Simulation summary

According to AFQMC on the volume (with the RPA's size correction and r2SCAN+rVV10's curve), RbAlP in C2/m, No. 12 has a volume by AFQMC of 25.32 Å³ per atom and a bulk modulus by AFQMC of 36 GPa.